Computed values

HISS run on N on the O site near the a-SiO2/a-InGaZnO4 heterointerface (interface model 2), z = 3.5 Å into amorphous InGaZnO4, with z = 0 at interface 1 (remark: one site in one model; a metastable level in HSE06; the glass itself may hold the carrier; includes a wider rearrangement of the stack; an unsure charge correction; the same calculation in HSE06 missed its lab check) finished: E(+5/+4) − E_V, with E_V of amorphous InGaZnO4 = 3.21 eV, E(+3/+1) − E_V, with E_V of amorphous InGaZnO4 = 3.06 eV